Calculated properties

With ωB97M-V//r²SCAN+rVV10, we obtain for (3-aminopropyl)triethoxysilane adsorbed on amorphous SiO2 with 4.1 OH per nm² (coverage 0.69 × 10¹⁴ cm⁻², molecular state) (remark: the same calculation in r2SCAN+rVV10 missed its lab check; one small patch, and a learned potential made the glass; the surface is metastable, as it has a lower form) an adsorption energy, defined as E(adsorbate/surface) − E(surface) − E(free adsorbate) of -1.80 eV.

With r²SCAN+rVV10, we obtain for CF<sub>2</sub> adsorbate on a hydroxylated α-Al<sub>2</sub>O<sub>3</sub>(0001) surface with a bridging OH coverage of 15.3 per nm² (coverage 0.73 × 10¹⁴ cm⁻², molecular state) (remark: not checked against measurements) an adsorption energy, defined as E(adsorbate/surface) − E(surface) − E(free adsorbate) of -0.69 eV.

Calculations on HF on fluorinated r-SnO<sub>2</sub>(110) with terminal and bridging F densities of 4.7 and 4.7 nm⁻² (coverage 0.78 × 10¹⁴ cm⁻², molecular state) with RPBE-D3//r²SCAN+rVV10 (remark: not checked against measurements; depends on the slab's thickness) yield an adsorption energy, defined as E(adsorbate/surface) − E(surface) − E(free adsorbate) of -0.25 eV.

Calculations on SiHCl<sub>3</sub> on Ir(111) bearing a (2×2) quarter layer of O at fcc sites (coverage 0.98 × 10¹⁴ cm⁻², molecular state) with rev-vdW-DF2 (remark: not checked against measurements; partly dissociated, with a bond stretched by over 18%; at best metastable, as a reacted form is lower in r2SCAN+rVV10) yield an adsorption energy, defined as E(adsorbate/surface) − E(surface) − E(free adsorbate) of -1.13 eV.

Calculations on CF3 adsorbed on a free monolayer of MoS2 (coverage 0.72 per nm², intact) with RPBE-D3//r²SCAN+rVV10 (remark: not checked against measurements) yield an adsorption energy, defined as E(adsorbate/surface) − E(surface) − E(free adsorbate) of -0.18 eV.

With RPBE//rev-vdW-DF2, we obtain for MoOCl<sub>4</sub> on O-precovered Mo(321) (10.8 O/nm²) (supercell area of 1.11 nm²) (remark: the same calculation in rev-vdW-DF2 missed its lab check on clean surfaces; the layer rearranges into a higher form than its reference, and a lower one may exist; it may split as it lands) an energy of adsorption (negative = exothermic) of -0.85 eV and an adsorption energy relative to that on the clean surface (positive = destabilized) of 3.80 eV.

Calculations on Ru(C6H6)(chd) adsorbed on Ru(0001) precovered with 7.5 H per nm² (1.59 nm² cell, chd: 1,3-cyclohexadiene) with optB88-vdW//rev-vdW-DF2 (remark: the same calculation in rev-vdW-DF2 missed its lab check on clean surfaces) yield an energy of adsorption (negative = exothermic) of -1.54 eV and an adsorption energy relative to that on the clean surface (positive = destabilized) of 0.11 eV.

With HSE06-D3//r²SCAN+rVV10, we obtain for clean p(2×2) Si(100) with tilted (buckled) surface dimers and adsorbed TaCl<sub>5</sub> (coverage 0.85 × 10¹⁴ cm⁻², molecular state) (remark: the same calculation in r2SCAN+rVV10 missed its lab check; partly dissociated, with a bond stretched by over 18%; at best metastable, as a reacted form is lower in r2SCAN+rVV10) an adsorption energy, defined as E(adsorbate/surface) − E(surface) − E(free adsorbate) of -2.50 eV.

Calculations on AlMe3 adsorbed on Ge(100)-(2×1), with one H on each dimer atom (coverage 0.78 per nm², intact) with ωB97M-V//r²SCAN+rVV10 (remark: not checked against measurements; counts from the monomer, though the vapour can be largely dimers) yield an adsorption energy, defined as E(adsorbate/surface) − E(surface) − E(free adsorbate) of -0.62 eV.

Calculations on benzaldehyde adsorbed on hydroxylated monoclinic ZrO2(-111), with 4.5 bridging OH per nm² (coverage 0.75 × 10¹⁴ cm⁻², molecular state) with r²SCAN+rVV10 (remark: not checked against measurements; a bond of the surface opens) yield an adsorption energy, defined as E(adsorbate/surface) − E(surface) − E(free adsorbate) of -1.42 eV.

With r²SCAN+rVV10, we obtain for HfBr<sub>4</sub> adsorbed on OH-terminated 4H-SiC(0001), with one OH on each top Si atom (coverage 1.02 × 10¹⁴ cm⁻², molecular state) (remark: not checked against measurements; an idealized termination) an adsorption energy, defined as E(adsorbate/surface) − E(surface) − E(free adsorbate) of -0.87 eV.

Calculations on CF<sub>4</sub> on θ-TaN(0001) carrying a complete NH overlayer in the lattice sites of the next N layer (coverage 1.12 × 10¹⁴ cm⁻², molecular state) with rev-vdW-DF2 (remark: not checked against measurements; an idealized termination) yield an adsorption energy, defined as E(adsorbate/surface) − E(surface) − E(free adsorbate) of -0.15 eV.